crystal, case, theory, remark, result
formation of acac* and Si(CH3)2* from Si(CH3)2(OC(CH3)(CHC(CH3)(O)))* on the (111) surface of nickel, acac: acetylacetonate, RPBE//rev-vdW-DF2, -, barrier height from the adsorbed reactant to the transition state 0.62 eV
CH3CH(ads) → CH3C(ads) + H(ads) on Al-terminated RuAl(100), -, rev-vdW-DF2, this method missed its lab check, barrier height from the adsorbed reactant to the transition state 1.44 eV
reaction TiCpNCl2* → TiCpNCl* + Cl* on N/Ti-terminated TiN(100), -, r2SCAN+rVV10//rev-vdW-DF2, the same calculation in rev-vdW-DF2 missed its lab check, barrier height from the adsorbed reactant to the transition state 0.55 eV
the reaction Mo(N(CH3)2)2* → Mo(CH3NCH2)(N(CH3)2)* + H* on Mo(321), -, rev-vdW-DF2, this method missed its lab check, barrier height from the adsorbed reactant to the transition state 0.52 eV
reaction Mo((CH3)3CNH)(NH)* → Mo((CH3)3CNH2)N* on Mo/N-terminated β-Mo2N(001), -, optB88-vdW//rev-vdW-DF2, the same calculation in rev-vdW-DF2 missed its lab check, barrier height from the adsorbed reactant to the transition state 2.37 eV
the reaction SiClF* → SiCl* + F* on Si-terminated tetragonal WSi2(112), -, r2SCAN+rVV10//rev-vdW-DF2, the same calculation in rev-vdW-DF2 missed its lab check, barrier height from the adsorbed reactant to the transition state 0.87 eV
the reaction RuO(OH)* → RuO2* + H* on Ru(10-11), -, r2SCAN+rVV10//rev-vdW-DF2, the same calculation in rev-vdW-DF2 missed its lab check, barrier height from the adsorbed reactant to the transition state 1.00 eV
dissociation of adsorbed CH4 into adsorbed CH3 and H on the Ni/Si-terminated NiSi(111) surface, -, RPBE//rev-vdW-DF2, -, barrier height from the adsorbed reactant to the transition state 1.43 eV; energy of the activated complex relative to the reactant in the gas phase 1.50 eV
CCHCHC(ads) → CHCHC(ads) + C(ads) on Ir(211), -, RPBE//rev-vdW-DF2, a much lower path may exist, barrier height from the adsorbed reactant to the transition state 1.25 eV
dissociation of adsorbed cyclo[CH(O)CH2CHCHCHCH] into cyclo[CH(O)CHCHCHCHCH]* and H* on Rh(111), -, rev-vdW-DF2, this method missed its lab check; the saddle is mainly another motion than the bond's breaking, barrier height from the adsorbed reactant to the transition state 0.41 eV
COOH* dissociation into CO* and OH* on Co(0001), -, r2SCAN+rVV10//rev-vdW-DF2, the same calculation in rev-vdW-DF2 missed its lab check; the saddle is mainly another motion than the bond's breaking, barrier height from the adsorbed reactant to the transition state 0.45 eV
decomposition CH3C(CH3)O* → CH3CCH3* + O* over Al-terminated γ-TiAl(110), -, optB88-vdW//rev-vdW-DF2, the same calculation in rev-vdW-DF2 missed its lab check, barrier height from the adsorbed reactant to the transition state 0.21 eV; energy of the activated complex relative to the reactant in the gas phase -1.49 eV
reaction Ti(N(CH3)2)4* → Ti(CH3NCH2)(N(CH3)2)3* + H* on Si-terminated C54-TiSi2(111) precovered with 8.8 Si per nm², cell cross-section 1.82 nm^2, r2SCAN+rVV10//rev-vdW-DF2, "the same calculation in rev-vdW-DF2 missed its lab check on clean surfaces' barriers; the barrier may be far too high, as the path may not begin at the reactant's lowest pose; the search may have missed a lower arrangement of the layer", barrier height from the adsorbed reactant to the transition state 1.37 eV; energy of the activated complex relative to the reactant in the gas phase -0.52 eV
CH3C(CH3)(O)NC(CH3)N* dissociation into CH3C(CH3)O* and CH3C(N)N* on Cu(111), -, RPBE//rev-vdW-DF2, -, barrier height from the adsorbed reactant to the transition state 0.95 eV
C2H5* → C2H4* + H* on Si-precovered Co/Si-terminated CoSi(100) (15.4 Si/nm²), cell cross-section 1.17 nm^2, rev-vdW-DF2, "this method missed its lab check on clean surfaces' barriers; the surface itself rearranges; the layer rearranges into a higher form than its reference, and a lower one may exist", "barrier height from the adsorbed reactant to the transition state 1.69 eV; activation barrier for the back reaction starting from separately adsorbed products 1.89 eV; TS energy shift, covered minus clean surface, gas-referenced 0.64 eV"
dissociation of adsorbed CH3N(C)CH2CH2N(CH3)CH3 into adsorbed CH3N(C)CH2CH2N(CH2)CH3 and H on the Al/Ni-terminated NiAl(110) surface, -, r2SCAN+rVV10//rev-vdW-DF2, the same calculation in rev-vdW-DF2 missed its lab check, barrier height from the adsorbed reactant to the transition state 1.36 eV